DFT results

We ran PBEsol on Cu2NiO2 [C2/c] (spins 90° spiral) and found that its net magnetization is 0.0 Bohr magnetons per atom.
When EuPd5 [F-43m] is calculated with r²SCAN, the net magnetization is 1.1 Bohr magnetons per atom.